Calculated properties

[LAK on r²SCAN geometries] amorphous InGaZnO4, In atom (bonded to 6 O; 3.24 Å from the defect) at interstitial H (charge -1; as a hydroxyl; nearest metals Zn at 2.3 Å, Ga at 2.5 Å, Zn at 2.8 Å, Ga at 2.9 Å and Ga at 3.2 Å) (remark: such values missed their lab check, which had only other elements; a learned potential made the glass; it may ionize in a larger cell; metals trap two of the electrons, and in HSE06 such forms are almost never as stable as charge +1; includes a lasting rearrangement of the glass): QCC C_Q for In-115 = 230 MHz